Sb3Al2P3As2 (space group R3m) was studied in PET-OMAD-S (machine-learned potential) (remark: without LO-TO splitting), where its top optical phonon equals 451 cm⁻¹.
tetragonal MgB2O4 (space group I4/m) was studied in SevenNet-l3i5 (machine-learned potential) (remark: without LO-TO splitting), where its top optical phonon equals 1060 cm⁻¹.